Calculated properties

At the DFT (PBEsol) level, a neutral V_Nb center (8-fold site) in Cu1 Nb3 Ru4 (I4/mmm, tetragonal) (32-atom simulation cell) shows a mean density of states in a window of roughly ±0.4 eV centred on E_F of 0.583 states/eV per atom.
At the DFT (r2SCAN) level, Nb substituting for Zr in ZrRh3Zn2 (P-3m1) (1 in 6) shows a mean density of states in a window of roughly ±0.4 eV centred on E_F of 0.344 states/eV per atom.
According to DFT (PBEsol), Co substituting for Pt in FePt2Ni9 (P4/mmm) (1 in 8) has a mean density of states in a window of roughly ±0.4 eV centred on E_F of 1.255 states/eV per atom, a spin polarization near the Fermi level of -51.17 %, a total magnetization of the cell of 38.59 μ_B and a largest single-site spin moment (m_max) of 2.879 μ_B.
At the hybrid DFT (HSE06) level, ordered Sn0.4Ge0.2Si0.4 (P-1, triclinic) shows a mean density of states in a window of roughly ±0.4 eV centred on E_F of 0.034 states/eV per atom.